Within r2SCAN meta-GGA, the (101) surface of Sr2Pb2EuCu3O8 (P4/mmm) (ending in half a plane of Eu over PbO) is found to have a work function of 3.62 eV. Within r2SCAN meta-GGA, a dilute Ru solute in MoN (P63/mmc) (remark: it replaces Mo; with a chemical potential of 0.0 eV for the replaced atom) is found to have an enthalpy of solution from the pure element of 1.78 eV.